Computed values

crystal & system & theory & remark & result \\
\hline
AlN(10-10), with one F on each top Al and one H on each top N, after replacing 3.2 N per nm² by 3 F each & reaction N(surface) + 3/2 F2(g) → 3 F(surface) + 1/2 N2(g), in-plane supercell area: 0.93 nm2 & rev-vdW-DF2//r2SCAN+rVV10 & not checked against measurements; a rebuilt layer, which a real surface needn't reach & average ΔE of reaction over the coverage range from zero to the present coverage -9.71 eV \\
monoclinic (P21/c) Hf0.5Zr0.5O2 with Al on 6.25% of the cation sites, Ga on 6.25% of the cation sites and compensating vacancies on 3.12% of the O sites & stress-free, one quasi-random Hf14Zr14Al2Ga2O62 cell & HSE06 on r2SCAN+rVV10 geometries & not checked against measurements; the polar phase is strongly distorted & E$_{HOMO}$ − E$_{HOMO}$(polar Pca2_1 phase), anion-aligned 0.04 eV; ΔE$_{C}$ relative to the polar Pca21 phase (aligned at the anions) -0.11 eV \\